DFT results

Ge3Si3N8 (Imm2), -1.5% biaxial strain in the (001) plane; PBE+D3; theoretical band gap 2.23 eV
cubic Sb2O3 (#227), +1% biaxial strain in (001), no Poisson relaxation; r²SCAN+D4; theoretical band gap 3.46 eV; vs measured: unstrained Sb2O3 (senarmontite, Fd-3m): band gap = 4.2 eV
cubic BaTiO3, +3% [111] uniaxial strain; HSE03; theoretical band gap 2.80 eV; vs measured: unstrained BaTiO3 (Pm-3m): band gap = 3.41 eV (thermal gap from high-temperature equilibrium conductivity (above 600 C), conductivity minimum vs PO2)
MnNi2Cl6, atomically thin sheet; HSE06; theoretical band gap 3.69 eV
Zr2CSn MAX phase, +0.75% (0001) biaxial strain; PBE; theoretical band gap 0.00 eV
rhombohedral H2ZrTeO6 (#148); RPBE; theoretical band gap 2.68 eV
trigonal ScGaTe3 (#156), using the ScInTe3 cell parameters; HSE06; theoretical band gap 0.55 eV
Cd5ZnS5Se (P2); HSE06; theoretical band gap 2.18 eV
orthorhombic GeSi2 (#74), pressurized to 3 GPa; GFN1-xTB (tight binding); theoretical band gap 0.27 eV
double perovskite Ca2TiSiO6, +1.5% (001) biaxial strain; r2SCAN; theoretical band gap 2.75 eV
cubic double perovskite Sr2GaTaO6, +3% (110) biaxial strain; HSE06@PBE; theoretical band gap 5.56 eV
molybdomenite (PbSeO3); HSEsol; theoretical band gap 3.95 eV; vs measured: band gap = 3.17 eV